First-principles data

At the DFT-r2SCAN level, GeIr$_2$O$_6$ (P4$_2$/mnm, No. 136) shows a compression modulus of 279 GPa.